First-principles data

With BEEF-vdW + harmonic transition-state theory on rescaled rev-vdW-DF2 geometries and vibrations, we obtain for outward diffusion of H at the Si/Ti-terminated Ti5Si3(0001) surface (2.1 H atoms/nm², from its most stable site up to 2.15 Å deep to that on the surface, no tunneling) (remark: not checked against measurements) a log₁₀[k(200 °C)/s⁻¹] of 12.6, a log₁₀[k(300 °C)/s⁻¹] of 12.7 and a log₁₀[k(400 °C)/s⁻¹] of 12.8.

Calculations on P out-diffusion at the Rh(100) surface (1.7 P nm⁻², emergence from the most stable subsurface site (2.15–4.3 Å deep) to the most stable surface site) with BEEF-vdW + harmonic transition-state theory on rescaled rev-vdW-DF2 geometries and vibrations (remark: not checked against measurements; a host atom moved far off its site; the saddle leads to a state with a displaced host atom) yield a log₁₀[k(200 °C)/s⁻¹] of 8.1, a log₁₀[k(300 °C)/s⁻¹] of 8.9 and a log₁₀[k(400 °C)/s⁻¹] of 9.5.

Calculations on B out-diffusion at the Nb(110) surface (boron at 1.6 atoms per nm², moving from its lowest energy minimum at depths of 2.15 to 4.3 Å to its lowest at depths up to 2.15 Å) with rev-vdW-DF2 + harmonic transition-state theory (remark: not checked against measurements) yield a log₁₀[k(200 °C)/s⁻¹] of 0.8, a log₁₀[k(300 °C)/s⁻¹] of 3.0 and a log₁₀[k(400 °C)/s⁻¹] of 4.5.

With rev-vdW-DF2 + harmonic transition-state theory, we obtain for C out-diffusion at the Ru(10-11) surface (carbon at 1.5 atoms per nm², moving from its lowest energy minimum at depths of 2.15 to 4.3 Å to its lowest at depths up to 2.15 Å) (remark: this method missed its lab check) a log₁₀[k(200 °C)/s⁻¹] of -4.3, a log₁₀[k(300 °C)/s⁻¹] of -1.2 and a log₁₀[k(400 °C)/s⁻¹] of 0.9.

Calculations on B diffusion from a deeper to a shallower site at Si/Ti-terminated TiSi(210) (axes b < c < a, 1.0 B atoms/nm², from its most stable site up to 2.15 Å deep to that on the surface) with rev-vdW-DF2 + harmonic transition-state theory (remark: not checked against measurements; run without spin, though it may be magnetic; a host atom moved far off its site; the saddle leads to a state with a displaced host atom) yield a log₁₀[k(200 °C)/s⁻¹] of -9.6, a log₁₀[k(300 °C)/s⁻¹] of -5.6 and a log₁₀[k(400 °C)/s⁻¹] of -2.9.

Calculations on the reaction Ti-O + H2 → Ti-H + H-O of one molecule with one Ti-O bond in amorphous SrTiO3 (at one 1.8 Å bond picked as typical, with the attacked Ti bonded to 4 O, and the leaving O to 1 Ti and 4 Sr at angles of 83°, 86°, 106° and 120° to the bond) with transition-state theory on r2SCAN+rVV10 (remark: not checked against measurements; a learned potential made the glass; other bonds change too; the search is unsure in glasses with a metal; reducing the cations instead may be far more favourable; the attacked bond doesn't fully break; no tunnelling or back reaction) yield a base-10 logarithm of the unimolecular rate constant in s⁻¹ for reaction of the pre-reactive complex at 400 °C of -2.0, a decadic logarithm of the rate in s⁻¹, normalised per bond, with the dissolved molecules in equilibrium with 1 bar of gas at 400 °C of -6.9, a base-10 logarithm of the unimolecular rate constant in s⁻¹ for reaction of the pre-reactive complex at 900 °C of 3.9 and a decadic logarithm of the rate in s⁻¹, normalised per bond, with the dissolved molecules in equilibrium with 1 bar of gas at 900 °C of -1.2.

With rev-vdW-DF2 + harmonic transition-state theory, we obtain for F diffusion into the Si-terminated (112) surface of tetragonal MoSi2 (F_ads → F_sub for the weakest-bound of 4 adatoms per cell (4.8 atoms nm⁻²), minimum-energy sites, subsurface site taken within the first 2.15 Å, coadsorbates staying on the surface) (remark: not checked against measurements; the highest saddle may be that of a move along the surface; the saddle leads to a state with a displaced host atom) a log₁₀[k(200 °C)/s⁻¹] of -37.9, a log₁₀[k(300 °C)/s⁻¹] of -29.1 and a log₁₀[k(400 °C)/s⁻¹] of -22.9.

Calculations on the reaction P-O + HBr → P-Br + H-O of one molecule with one P-O bond in PSG with a 1:8 P:Si atomic ratio (modeled as Si32P4O74) (one 1.58 Å P–O bond picked for a low transition state and a low product, attacked P bonded to 4 O, leaving O bonded to 1 P and 1 Si at 143° to the bond) with transition-state theory on r2SCAN+rVV10 (remark: not checked against measurements; the glass is a bond-switching model; other bonds change too; may be several orders of magnitude too high; the highest of 2 saddles; a higher saddle may lie on the way; no tunnelling or back reaction) yield a base-10 logarithm of the unimolecular rate constant in s⁻¹ for reaction of the pre-reactive complex at 25 °C of -8.6.

With transition-state theory on r2SCAN+rVV10, we obtain for the reaction La-O + NH3 → La-NH2 + H-O of one molecule with one La-O bond in La2Si2O7 with an amorphous structure (single representative site, r(La–O) = 2.43 Å, 8 O on the attacked La, 1 Si + 2 La on the leaving O, angles to the bond 108°/157°) (remark: not checked against measurements; a learned potential made the glass; other bonds change too; the search is unsure in glasses with a metal; a higher saddle may lie on the way; no tunnelling or back reaction) a base-10 logarithm of the unimolecular rate constant in s⁻¹ for reaction of the pre-reactive complex at 400 °C of 10.7 and a base-10 logarithm of the unimolecular rate constant in s⁻¹ for reaction of the pre-reactive complex at 900 °C of 11.8.

With transition-state theory on r2SCAN+rVV10, we obtain for the reaction As-As + HCl → As-Cl + H-As of one molecule with one As-As bond in As2Se3 with an amorphous structure (one bond, 2.55 Å, low-TS site, attacked As: 2 Se, 1 As, leaving As: 1 Se, 2 As, at 85° and 101° to the bond) (remark: not checked against measurements; a learned potential made the glass; may be several orders of magnitude too high; the highest of 2 saddles; a higher saddle may lie on the way; no tunnelling or back reaction) a base-10 logarithm of the unimolecular rate constant in s⁻¹ for reaction of the pre-reactive complex at 25 °C of -4.4 and a decadic logarithm of the rate in s⁻¹, normalised per bond, with the dissolved molecules in equilibrium with 1 bar of gas at 25 °C of -4.6.

With RPBE + harmonic transition-state theory on rescaled rev-vdW-DF2 geometries and vibrations, we obtain for outward diffusion of F at the Ru/Si-terminated CsCl-type RuSi(110) surface (1.4 F atoms/nm², from its most stable site 2.15 to 4.3 Å deep to that up to 2.15 Å deep) (remark: not checked against measurements; the shallow and deep sites lie at nearly one depth; rough, as the saddle is mainly a motion of other atoms) a log₁₀[k(200 °C)/s⁻¹] of 11.7, a log₁₀[k(300 °C)/s⁻¹] of 11.9 and a log₁₀[k(400 °C)/s⁻¹] of 12.1.

Calculations on the reaction Si-C + CH3OH → Si-OCH3 + H-C of one molecule with one Si-C bond in amorphous hydrogenated silicon carbide (a-SiC:H) containing 42 at.% hydrogen (Si40C44H60 model) (at one typical 1.89 Å bond of the attacked SiC4 unit, leaving-group C attached to 2 H and 2 Si, its other bonds at 105°, 107° and 115° to this one) with transition-state theory on r2SCAN+rVV10 (remark: not checked against measurements; the glass is a bond-switching model; may be several orders of magnitude too high; the highest of 2 saddles; rough, as the saddle's unstable mode wasn't resolved; a higher saddle may lie on the way; no tunnelling or back reaction) yield a base-10 logarithm of the unimolecular rate constant in s⁻¹ for reaction of the pre-reactive complex at 25 °C of -41.6 and a decadic logarithm of the rate in s⁻¹, normalised per bond, with the dissolved molecules in equilibrium with 1 bar of gas at 25 °C of -53.1.